Calculated properties

r2SCAN+rVV10 predicts that Rb2ScCuP2 (P-4m2, tetragonal) has a net spin moment of 0.00 μB/atom.